Simulation summary

crystal & space group & case & functional & remark & result \\
\hline
hexagonal V2Ba3O3S4 & P63 & - & DFT (r2SCAN) & - & specific isochoric heat capacity c_v at T = 298 K 0.375 J/g·K \\
SrMn2P2 & I4/mmm & - & DFT (r2SCAN) & - & vib. free energy (50 K) 35 meV/atom; vib. free energy (100 K) 32 meV/atom; vib. free energy (200 K) 15 meV/atom; vib. free energy (298 K) -12 meV/atom; vib. free energy (600 K) -139 meV/atom; vib. free energy (1000 K) -365 meV/atom \\
TiSn2O4 & P42/mbc & electrons & r2SCAN+SOC & The undoped crystal's own electrons and holes change the coefficient by 10 μV/K or more up to 10¹⁸ per cm³ at 900 K, and the second set's often at heavier doping and lower temperature too. Those values hang on the gap, and on giving electrons and holes the same relaxation time. r2SCAN usually makes a gap too narrow & peak thermoelectric power factor per relaxation time at 300 K 9.3 ×10¹⁰ W/(m K² s); peak thermoelectric power factor per relaxation time at 600 K 18 ×10¹⁰ W/(m K² s); peak thermoelectric power factor per relaxation time at 900 K 23 ×10¹⁰ W/(m K² s) \\
trigonal V2SnBaO8 & P-3 & - & DFT (r2SCAN) & - & root-mean-square displacement of Ba along one axis at 0 K 0.047 Å; root-mean-square displacement of Sn along one axis at 0 K 0.034 Å; root-mean-square displacement of V along one axis at 0 K 0.040 Å; root-mean-square displacement of O along one axis at 0 K 0.066 Å \\
trigonal Bi2Ba3TeO9 & P-3c1 & mobile electrons & r2SCAN+SOC & - & thermopower at 300 K for a doping level of 1e+18 cm⁻³ -420 μV K⁻¹; thermopower at 300 K for a doping level of 1e+19 cm⁻³ -228 μV K⁻¹; thermopower at 300 K for a doping level of 1e+20 cm⁻³ -76 μV K⁻¹; thermopower at 300 K for a doping level of 1e+21 cm⁻³ -24 μV K⁻¹ \\
AgSbTeO6 & P-31c & - & DFT (r2SCAN) & - & specific isochoric heat capacity c_v at T = 298 K 0.368 J/g·K \\
orthorhombic Ba2SiO4 & - & at 300 K & DFT (r2SCAN) & - & median phonon MFP for thermal transport 8.8 nm; median group velocity of heat-carrying phonons 2.2 km s⁻¹; median lifetime of the phonons responsible for heat conduction 3.4 ps \\
tetragonal Cr5ZnS8 & I-4m2 & at 600 K & DFT (r2SCAN) & - & lattice thermal conductivity κ_L in the a direction 5.8 W m⁻¹ K⁻¹; phonon thermal conductivity along b 5.8 W m⁻¹ K⁻¹; phonon thermal conductivity parallel to c 5.4 W m⁻¹ K⁻¹ \\
rhombohedral Ru3Nb2Si2 & R3m & - & HSE06+SOC & - & ratio of a-axis electrical conductivity to relaxation time at 600 K without doping 0.016 ×10¹⁸ per Ω m s; ratio of a-axis electrical conductivity to relaxation time at 900 K without doping 0.26 ×10¹⁸ per Ω m s; relaxation-time-normalized electrical conductivity of the undoped crystal parallel to the c axis at 600 K 0.014 ×10¹⁸ per Ω m s; relaxation-time-normalized electrical conductivity of the undoped crystal parallel to the c axis at 900 K 0.23 ×10¹⁸ per Ω m s \\
Mg3HgSe4 & Pmn21 & - & r2SCAN+rVV10 and r2SCAN & - & frequency ω of the strongest infrared-active mode 283 1/cm; IR intensity of the most intense mode 498 km/mol; total intensity of the IR-active modes 2102 km/mol; ω_LO,max 333 1/cm \\
MnZr(BO3)2 & R-3 & - & r2SCAN+U & without LO-TO splitting & highest phonon wavenumber at q = 0 (without LO–TO splitting) 1231 1/cm \\
trigonal Se & - & mobile electrons & HSE06+SOC & - & thermopower at 600 K for a doping level of 1e+18 cm⁻³ -482 μV K⁻¹; thermopower at 600 K for a doping level of 1e+19 cm⁻³ -289 μV K⁻¹; thermopower at 600 K for a doping level of 1e+20 cm⁻³ -135 μV K⁻¹; thermopower at 600 K for a doping level of 1e+21 cm⁻³ -95 μV K⁻¹ \\